Calculated properties

crystal	symmetry	system	theory	remark	result
a single B adatom on bare WC(0001), ending in W	-	-	r2SCAN+rVV10	this method missed its lab check on barriers	adatom migration barrier for hopping in the most favorable direction 0.187 eV
short-circuited RuAl(110)/Hf0.5Zr0.5O2(001)/RuAl(110) capacitor with a ferroelectric Pca2_1 film	-	8 cation planes thick, ordered alloy, CsCl-type RuAl strained to fit the film, abrupt single-domain model, polarization counted from cubic fluorite, with 1/2 N added for each outermost cation at its top interface, polarized away from the top interface, at the interface that the polarization points toward	r2SCAN+rVV10	not checked against measurements; the film reconstructed here	Zr(film)–Ru(electrode) contacts per unit interface area 8.8 per nm²; closest Zr(film)···Ru(electrode) contact 2.49 Å; avg. contact length, film Zr to electrode Ru 3.14 Å; Hf(film)–Ru(electrode) contacts per unit interface area 7.6 per nm²; closest Hf(film)···Ru(electrode) contact 2.59 Å; avg. contact length, film Hf to electrode Ru 3.11 Å
Hf(NMe2)4 adsorbed on bare monoclinic ZrO2(001)	-	molecular adsorption, coverage 0.93 nm⁻²	r2SCAN+rVV10	partly dissociated, with a bond stretched by over 18%; the clean slab may have lower forms	net Bader charge of the adsorbate 0.17 e; E_vac(after adsorption) − E_vac(before adsorption) -0.91 eV
cubic Y2O3	Ia-3	Al on Y's site next to Ge on Y's site, charge +1, C1 symmetry, further mode above the host's phonon bands: the 3rd highest of 3, largest on an O with 1 Ge, 3 Y and 4 O as neighbours	DFT-r2SCAN	-	harmonic vibrational wavenumber 643 cm⁻¹
gaseous AlCl3(SMe2)	-	name: trichloro(dimethyl sulfide)aluminium	binary-encounter-Bethe (BEB) theory on G0W0 levels//ωB97X-D3(BJ)	not checked against measurements	σ_ion (total, electron impact, 100 eV) 21.5 Å²; σ_ion (total, electron impact, 200 eV) 16.5 Å²; σ_ion (total, electron impact, 500 eV) 9.36 Å²; σ_ion (total, electron impact, 1000 eV) 5.59 Å²
P2O5-SiO2 glass with an atomic ratio Si:P of 8:1 (model composition Si32P4O74)	-	reaction P-O + HBr → P-Br + H-O of one molecule with one P-O bond, one typical scissile bond of 1.54 Å, first coordination shell of the attacked P: 4 O, of the leaving O: 1 P and 1 Si subtending 157°	r2SCAN on r2SCAN+rVV10 geometries	barely checked against measurements; the glass is a bond-switching model; probably about 0.2 eV too low, to judge by coupled cluster on molecules	energy of the activated complex relative to the free gas and the bare glass 2.41 eV; energy barrier relative to the most stable pre-reaction complex at the bond 2.51 eV
a-Ga2O3	-	O atom (neighbours Ga at 1.82 Å (which has 4 O), Ga at 1.97 Å (6 O), Ga at 1.98 Å (5 O)), quenched structure 5, no defects, broadening of 1 eV, energy axis shifted so the ZnO peak matches experiment	LAK with a full core hole on r2SCAN geometries	not checked against measurements; a learned potential made the glass	maximum cross-section σ_max of the 1st of 4 O K-edge absorption peaks 1.08 Mb; σ_peak (O K-edge, 2nd of 4 peaks) 0.72 Mb; oxygen K-edge X-ray absorption cross section at peak 3 of 4 0.68 Mb; O K-edge NEXAFS peak height (absolute cross section, 4th of 4 peaks) 0.35 Mb
clean Ti(0001)	-	O atom (in CO; bonded to C, and to 3 Ti of the surface) of the adsorbed product of the step CoCp(CO)2 → Co(C5H5)(CO)* + CO*, surface concentration Γ = 0.84 nm⁻²	r2SCAN ΔSCF on r2SCAN+rVV10 geometries	not checked against measurements; the product may have lower forms	EB(O 1s) plus adsorbate-free surface work function, minus EB of O bonded to C in gaseous CoCp(CO)2 -2.08 eV; initial-state part of the O 1s shift (relative to O bonded to C in gaseous CoCp(CO)2, after adding the adsorbate-free surface's work function) 0.94 eV; final-state (screening) part of the O 1s shift (relative to O bonded to C in gaseous CoCp(CO)2, after adding the adsorbate-free surface's work function) -3.02 eV
ZnO (wurtzite), Cd content 25% of cation sites	-	(0001)-oriented film at -3% biaxial strain, single Zn36Cd12O48 special quasirandom structure, lowest unconstrained polarization-switching path found for 48 formula units	DFT-r2SCAN	not checked against measurements	polarization switching barrier 65.1 meV per formula unit
bare, unpassivated (110) GaAs	-	adsorbed product of the step H2O → OH* + H* (H2O dissociates at a bond to H), surface concentration Γ = 0.74 nm⁻²	r2SCAN on r2SCAN+rVV10 geometries	the product may have lower forms	change in vacuum level on adsorption (after minus before) 0.21 eV
hydroxylated m-HfO2(001) surface with 7.6 nm⁻² of bridging OH	-	reaction O-H* + Zr(NMe2)4 → O-Zr(NMe2)3* + HNMe2 (first ligand exchange), simulation box cross-sectional area: 1.06 nm2	r2SCAN+rVV10	not checked against measurements	energy of reaction ΔEr (reactants and products both separated) -2.38 eV; reaction energy at the best site found, after byproduct desorption and relative to the separated reactants -2.87 eV; relative energy of the adsorbed product state before desorption (separated reactants = 0) -2.97 eV; ΔE for desorption of the volatile product 0.59 eV
individual carbon adatom on the surface of monolayer 1T-PtSe2	-	-	DFT-PBEsol	the same calculation in r2SCAN+rVV10 missed its lab check on barriers; the adatom is metastable, as it's lower once it enters or rearranges the surface; it may sink or react before it hops	adatom migration barrier for hopping in the most favorable direction 1.708 eV
an extra La atom in porous organosilicate glass (SiCOH) with two methyl groups to three Si	-	charge +1, mean over cells	r2SCAN+rVV10 on r2SCAN geometries	not checked against measurements; the glass is a bond-switching model; a lower path may be missing; a saddle is unconfirmed	effective migration barrier over 10 Å, measured from the lowest site 3.12 eV
the reaction SiBrCH3* → CH3* + SiBr* on W(110)	-	-	RPBE//rev-vdW-DF2	the path may rise further; only an estimate, as no saddle converged	activation energy (Ea) relative to the adsorbed reactant state 0.13 eV
Si(100)-(2×1), with one H on each dimer atom	-	etch step (*Si)2(*SiH)SiH + H2O2(g) → (*Si)(*SiH)SiH(OH) + *Si(OH) (H2O2 breaking the Si-Si back bond; doped with P; P in place of a subsurface Si, two bonds from the site), 1.18 nm² cell	HSE06-D3(BJ)//r2SCAN+rVV10	a state is metallic, and so sensitive to the k-mesh; its electronic state is in doubt; its k-points omit Γ, so the gap may be too wide	computed pre-reaction bandgap of the thin slab with surface states 0.00 eV
amorphous In-Ga oxide (In:Ga = 1:5)	-	O atom (bonded to 1 In and 3 Ga; 2.82 Å from the defect) at an O vacancy (charge 0; the missing O was bonded to 3 Ga; nearest metals Ga at 1.5 Å, Ga at 2.0 Å, Ga at 2.1 Å, In at 3.5 Å and Ga at 3.7 Å)	DFT-r2SCAN	such values missed their lab check; a learned potential made the glass	NQCC C_Q for ¹⁷O 4.30 MHz; η (EFG) 0.85
parallel bilayer of CdI2-type ZnBr2 on HfSe2 sliding from AbC AbC to AbC BcA stacking	-	registry given bottom first, anions in caps, strained to a shared lattice constant a	HSE06-D3(BJ) on r2SCAN+rVV10 geometries	not checked against measurements	change in electrostatic potential difference across the slab (vacuum above minus vacuum below) -34.1 mV; magnitude of ΔP_2D/2 on switching (out-of-plane dipole per unit area) 0.151 pC/m
Zn_6 on NH-terminated TiN(111), NH filling every site of the next N layer	-	minimum-energy piled-up or vertical arrangement	r2SCAN+rVV10	an idealized termination	closest Zn···Zn contact within the cluster 2.56 Å; nearest-neighbour distance to surface N 2.17 Å; cluster net charge from Bader analysis 0.22 e; cluster net spin magnetic moment from Hirshfeld analysis 0.0 Bohr magnetons; adhesion energy relative to the free cluster frozen in its supported geometry (positive = bound) 1.84 eV
Zn at the Σ11 (332)[1-10] symmetric tilt grain boundary in bcc Mo	-	substituting for Mo, 1.07 solute atoms per nm²	PBEsol + Landauer transport	the same calculation in r2SCAN missed its lab check on pure metals' clean boundaries; may not be converged	ΔγGB (specific resistance change from the clean GB) -0.080 fΩ m²; Sharvin-corrected specific resistance 0.805 fΩ m²; ⟨R⟩, average electron reflection probability 50.1 %; G/A (Landauer) 0.6225 ×10¹⁵ S/m²
clean β-Si3N4(0001) surface	-	surface Si atom (bonded to 3 N, and to N of the adsorbate; 0.4 Å below the adsorbate-free surface's top heavy atom) beside intact adsorbed N2, surface concentration Γ = 0.67 nm⁻²	r2SCAN+rVV10	the surface is metastable, as it has a lower form	shortest Si–N bond length 1.61 Å; longest Si–N bond length 1.77 Å; bond length between surface Si and adsorbate N 2.00 Å
Mo3Al	Pm-3n	Cr3Si-type structure, in tension along [110], other stresses relaxed	DFT-r2SCAN	-	volume change at 1% tensile strain 0.4 %; volume change at 2.5% tensile strain 1.1 %; volume change at 5% tensile strain 2.3 %; volume change at 7.5% tensile strain 3.5 %; volume change at 10% tensile strain 4.7 %; volume change at 12.5% tensile strain 5.8 %
α-cristobalite SiO2(101) surface with 4.9 single silanol groups per nm²	-	O atom (in C4H10O2Sb; bonded to C and Sb; accepting an H bond from O) of the adsorbed product of the step O-H* + Sb(OEt)3 → O-Sb(OEt)2* + EtOH, surface concentration Γ = 0.61 nm⁻²	PBEsol ΔSCF on r2SCAN+rVV10 geometries	its lab check passed, but had no case like this; the product may have lower forms; less sure, as electrons probably drifted into a level that the hole pulls down	BE(O 1s) relative to E_vac of the surface prior to adsorption (single-line experimental calibration) 537.33 eV; XPS chemical shift of O 1s from the substrate component -0.61 eV
a shorted capacitor of polar (Pca21) Hf0.5Zr0.5O2 (001) between W(110) electrodes	-	8 cation planes thick, ordered alloy, bcc W strained to fit the film, abrupt single-domain model, polarization counted from cubic fluorite, with Pt in place of the metal of the electrode's first plane at its top interface, polarized away from the top interface	r2SCAN+rVV10	the same calculation in HSE06 missed its lab check; an electrode reconstructed	electron injection barrier at the electrode from which the polarization points away 2.26 eV; n-type Schottky barrier with polarisation pointing towards the interface 2.07 eV; hole Schottky barrier height with polarization pointing away from the interface 2.33 eV; Φp (P pointing toward the interface) 2.52 eV
polar o-Hf0.5Zr0.5O2 with 12.5% of the cations replaced by Tm and 3.12% of the O sites left vacant as compensation	-	zero pressure, one Hf14Zr14Tm4O62 SQS	DFT (LDA)	not checked against measurements	Hill average of the bulk modulus, KH 225 GPa; Hill-averaged shear modulus 91 GPa